First-principles data

reaction CH4* → CH3* + H* on Si-terminated MnP-type RhSi(011) (axes b < a < c) precovered with 8.8 CH3 per nm², lateral cell area: 1.58 nm²
functional: harmonic transition-state theory on r²SCAN+rVV10//rev-vdW-DF2
remark: the same calculation in rev-vdW-DF2 missed its lab check on clean surfaces' barriers; the layer has a lower arrangement that the search missed; the barrier may be too high, as the path starts above the reactants' lowest state; counts from the reactant's rearranged layer; the top may be too high, as its layer is in a higher form than the reactant's; the search may have missed a lower arrangement of the layer; the barrier may be too low, as DFT didn't follow the whole path
log10 of the unblocked reaction probability per gas-surface encounter at 300 °C (no blocking by the layer): -18.7

a-La$_2$Si$_2$O$_7$, reaction La-O + NH3 → La-NH2 + H-O of one molecule with one La-O bond, transition state at one 2.36 Å bond chosen for its low TS energy, attacked La coordinated by 7 O, leaving O by 3 La at 109° and 110° to that bond
functional: r²SCAN+rVV10
remark: a learned potential made the glass; other bonds change too; the attacked bond doesn't fully break
q$_{Bader}$(attacked La): 2.19 e
QTAIM charge of the leaving O atom: -1.33 e
atoms-in-molecules (AIM) net charge of the molecule's nitrogen: -1.46 e
atoms-in-molecules (AIM) net charge of the transferred hydrogen: 0.53 e

Nb [Im$\bar{3}$m], pure shear stress on the (112) plane in the [11$\bar{1}$] direction
functional: DFT (r2SCAN)
remark: the structure may change to another form before the highest stress; past the first instability in r2SCAN
deformation energy (31.5% strain in shear): 206.6 meV/atom
deformation energy (35% strain in shear): 257.3 meV/atom
deformation energy (38.5% strain in shear): 310.8 meV/atom
deformation energy (42% strain in shear): 366.5 meV/atom
deformation energy (43.8% strain in shear): 393.8 meV/atom
deformation energy (45.5% strain in shear): 414.6 meV/atom

the second transition state in the aqueous cleavage of the Sn-O bond of Sn(OH)3-OGa(OH)2(H2O) (a cluster model of an oxide of In, Ga, Zn or Sn, such as IGZO or ITO) by oxalic acid, 3 further explicit waters, etchant at 1 mol/L, a path on which the metal first binds the new group; at this point: Sn-O forms
functional: ωB97M-V/SMD//B3LYP-D4
Wiberg bond index (WBI) for the incipient Sn–O bond: 0.10